compound & space group & functional & Im ε$_{inter}$ at ħω = 3 eV & Im ε$_{inter}$ at ħω = 5 eV \\
\hline
Sr$_{2}$Cu$_{3}$Al$_{6}$ & #189 & r2SCAN & 13 & 4.0 \\